Computed values

CH$_3$CHI* on Cl-precovered Ir(111), 7.8 Cl nm⁻² (surface cell area 1.03 nm²) was studied in rev-vdW-DF2 (remark: this method missed its lab check on clean surfaces; the search may have missed a lower arrangement of the layer), where its formation energy E$_f$ with respect to gaseous CH$_4$, HI and H$_2$ equals 1.64 eV. Within HISS, N on O's site near the interface of SiO2 on Si3N4 (0.3 Å into the amorphous SiO2 from interface 2, at a site bonded to 2 Si, Fermi level at the VBM of amorphous Si3N4, against N2 molecules and O2 molecules) (remark: one site in one model; not checked against measurements) is found to have a defect formation energy in charge state +1 of 6.33 eV, a defect formation energy in charge state 0 of 5.48 eV and a defect formation energy in charge state -1 of 6.48 eV. a near-interface hydrogen interstitial in a-Al$_2$O$_3$/ML-MoS$_2$ (0.4 Å into the monolayer MoS2 from interface 2, bonded to 1 O at charge +1, bonded to 1 Al at charge -1, Fermi level at the VBM of monolayer MoS2, against H2 molecules) was studied in r²SCAN+rVV10 (remark: one site in one model; not checked against measurements), where its defect formation energy in charge state 0 equals 1.48 eV. cyclo[C(CHCH)CHCHCHCH] adsorbed on Rh(100) was studied in optB88-vdW//rev-vdW-DF2 (remark: the same calculation in rev-vdW-DF2 missed its lab check), where its E$_f$ (vs. CH$_4$(g), H$_2$(g)) equals 5.13 eV. Within r²SCAN+rVV10//rev-vdW-DF2, Hf(NH2)F4 adsorbed on Hf/N-terminated HfN(100) (remark: the same calculation in rev-vdW-DF2 missed its lab check) is found to have a reaction energy to form it from solid hafnium and gaseous HF, NH$_3$ and H$_2$ of -12.99 eV. Within RPBE//rev-vdW-DF2, SiH$_2$CH$_3$ on Ni/Si-terminated NiSi(111) with 0.6 iPr-dad nm⁻² preadsorbed (1.54 nm² cell, iPr-dad: 1,4-diisopropyl-1,4-diazabutadiene) (remark: the same calculation in rev-vdW-DF2 missed its lab check on clean surfaces) is found to have a formation energy E$_f$ with respect to gaseous CH$_4$, SiH$_4$ and H$_2$ of -0.08 eV. Within HISS, a germanium vacancy (V_Ge) in the vicinity of the Ge(001)-SiO$_2$ interface (on the Ge side, 4.9 Å from interface 1, site with 4 Ge nearest neighbors, Fermi level at the Ge valence band maximum, Ge reservoir) (remark: one site in one model; not converged with the cell's size; not checked against measurements) is found to have a defect formation energy in charge state +1 of 3.83 eV, a defect formation energy in charge state 0 of 3.73 eV, a defect formation energy in charge state -1 of 3.91 eV, a defect formation energy in charge state -2 of 4.54 eV and a defect formation energy in charge state -3 of 5.38 eV. SiHCl2 adsorbed on Co/Si-terminated CoSi(100) precovered with 3.4 CH2CHCH2 per nm² (1.17 nm² cell) was studied in rev-vdW-DF2 (remark: this method missed its lab check on clean surfaces; the layer rearranges into a higher form than its reference, and a lower one may exist), where its formation energy E$_f$ with respect to gaseous HCl, SiH$_4$ and H$_2$ equals -2.54 eV and its weakening of adsorption relative to the clean surface (positive if weaker) equals 0.57 eV. Within r²SCAN+rVV10//rev-vdW-DF2, AlH2Cp adsorbed on Al/Cu-terminated θ-CuAl2(101) (remark: the same calculation in rev-vdW-DF2 missed its lab check) is found to have a formation energy (against AlH2Cp(g)) of -1.81 eV and a reaction energy of formation from solid aluminum, gaseous CH$_4$ and gaseous H$_2$ of 5.60 eV. Within DD-PBE0, a-InGaZnO (In:Ga:Zn = 1:1:2) with one O atom replaced by Cl (Fermi level at E$_c$, reference states 1/2 Cl$_2$ and 1/2 O$_2$, first shell of the O site before defect formation: Zn 1.98 Å, In 2.11 Å, Zn 2.13 Å, In 2.21 Å) (remark: a learned potential made the glass; not checked against measurements; one site in one model; includes a lasting rearrangement of the glass) is found to have a formation energy in charge state +1 of 2.22 eV. Within rev-vdW-DF2, CCHCHCHCHC on the (111) surface of platinum (remark: this method missed its lab check) is found to have an E$_f$ (vs. CH$_4$(g), H$_2$(g)) of 6.06 eV. CH3CH2CHC adsorbed on Al/Cu-terminated η2-CuAl(001) (axes b < c < a) was studied in RPBE//rev-vdW-DF2 (remark: the same calculation in rev-vdW-DF2 missed its lab check), where its E$_f$ (vs. CH$_4$(g), H$_2$(g)) equals 5.10 eV. interstitial H close to the interface of HfO$_2$ on the In-terminated (001) surface of InP (1.3 Å into the InP from interface 2, the lower cation-terminated (001) face of InP against HfO2, bonded to 1 O at charge +1, bonded to 1 Hf + 1 In at charge -1, Fermi level at the VBM of InP, against H2 molecules) was studied in r²SCAN (remark: one site in one model; not checked against measurements), where its defect formation energy in charge state 0 equals 1.59 eV. Within r²SCAN, near-interfacial H_i defect in an a-Al$_2$O$_3$/a-Si$_3$N$_4$ stack (depth of 1.1 Å in amorphous Si$_3$N$_4$ from interface 2, 1 O neighbor(s) in charge state +1, 1 Al and 1 Si neighbor(s) in charge state -1, E$_F$ = E$_{VBM}$ of a-Si$_3$N$_4$, referenced to molecular H$_2$) (remark: one site in one model; not checked against measurements) is found to have a defect formation energy in charge state 0 of 1.39 eV and a defect formation energy in charge state -1 of 1.98 eV. Al(iPrNC(CH3)NiPr)(C$_2$H$_5$) on Al-terminated Ni$_2$Al$_3$(10$\bar{1}$1) (iPr-amd: N,N'-diisopropylacetamidinate) was studied in r²SCAN+rVV10//rev-vdW-DF2 (remark: the same calculation in rev-vdW-DF2 missed its lab check), where its reaction energy to form it from solid aluminum and gaseous CH$_4$, NH$_3$ and H$_2$ equals 5.93 eV. a W vacancy near the amorphous HfO$_2$/monolayer WSe$_2$ interface (3.2 Å into the monolayer WSe2 from interface 1, at a site bonded to 6 Se, Fermi level at the VBM of monolayer WSe2, against bcc W) was studied in r²SCAN+rVV10 (remark: one site in one model; the carrier is trapped on other atoms nearby; not converged with the cell's size; a broken-symmetry spin state; not checked against measurements), where its defect formation energy in charge state -4 equals 7.73 eV. oxygen vacancy near the a-La$_2$O$_3$/a-SiO$_2$ interface (2-coordinated site (all Si) in a-SiO$_2$, 4.4 Å away from interface 1, E$_F$ at the top of the a-La$_2$O$_3$ valence band, μ set by molecular O$_2$) was studied in HISS (remark: one site in one model; includes a wider rearrangement of the stack; not converged with the cell's size; an unsure charge correction; not checked against measurements), where its defect formation energy in charge state +2 equals 0.17 eV and its defect formation energy in charge state +1 equals 2.75 eV. C on Si's site near the interface of SiO2 on 4H-SiC(11-20) (0.6 Å into the amorphous SiO2 from interface 2, at a site bonded to 1 C + 3 O, Fermi level at the VBM of 4H-SiC, against graphite and Si) was studied in HISS (remark: one site in one model; involves a charge that breaks a bond of the interface's own; not checked against measurements), where its defect formation energy in charge state -1 equals 8.67 eV. Within HISS, a germanium vacancy (V_Ge) in the vicinity of the Ge(001)-Al$_2$O$_3$ interface (7.6 Å inside the Ge at interface 1, the upper (001) face against Al$_2$O$_3$, a site bonded to 4 Ge, Fermi level at Ge VBM, with Ge as reservoir) (remark: one site in one model; includes a wider rearrangement of the stack; a nearby site is lower; a lower state of another sort isn't counted; not checked against measurements) is found to have a defect formation energy in charge state -4 of 5.92 eV. Al(C2H5)Cp adsorbed on Al-terminated NiAl(100) was studied in r²SCAN+rVV10//rev-vdW-DF2 (remark: the same calculation in rev-vdW-DF2 missed its lab check; an adsorbate's ring lies on the surface, and has nearly left its metal), where its reaction energy of formation from solid aluminum, gaseous CH$_4$ and gaseous H$_2$ equals 5.93 eV. In on Al's site near the interface of Al2O3 on As-terminated In0.5Ga0.5As(001) (5.1 Å into the amorphous Al2O3 from interface 1, the upper As-terminated (001) face of In0.5Ga0.5As against Al2O3, at a site bonded to 5 O, Fermi level at the VBM of In0.5Ga0.5As, against tetragonal In and fcc Al) was studied in HSE (remark: one site in one model; not converged with the cell's size; a hybrid's energy for a metal is a doubtful reference; not checked against measurements), where its defect formation energy in charge state 0 equals 4.22 eV. an In vacancy near the interface of pseudomorphic In0.5Ga0.5As on InP(001) (0.8 Å into the InP from interface 1, at a site bonded to 2 As + 2 P, Fermi level at the VBM of In0.5Ga0.5As, against tetragonal In) was studied in HISS (remark: one site in one model; the defect moves or rebonds away from this site; a hybrid's energy for a metal is a doubtful reference; not checked against measurements), where its defect formation energy in charge state +3 equals 3.14 eV, its defect formation energy in charge state +2 equals 3.55 eV and its defect formation energy in charge state 0 equals 4.39 eV. Within HISS, substitutional N on an O site near the amorphous HfO$_2$/amorphous InGaZn$_4$O$_7$ interface (6.5 Å into the amorphous InGaZn4O7 from interface 2, at a site bonded to 1 Ga + 1 In + 2 Zn, Fermi level at the VBM of amorphous InGaZn4O7, against N2 molecules and O2 molecules) (remark: one site in one model; not checked against measurements) is found to have a defect formation energy in charge state 0 of 4.86 eV and a defect formation energy in charge state -1 of 6.93 eV. SiH$_2$CH$_3$ on Si-terminated CoSi$_2$(111) with 5.4 Co atoms per nm² preadsorbed (surface cell area 1.12 nm²) was studied in r²SCAN+rVV10//rev-vdW-DF2 (remark: the same calculation in rev-vdW-DF2 missed its lab check on clean surfaces; may include the slab's own magnetism), where its formation energy E$_f$ with respect to gaseous CH$_4$, SiH$_4$ and H$_2$ equals -2.17 eV and its weakening of adsorption relative to the clean surface (positive if weaker) equals -1.42 eV.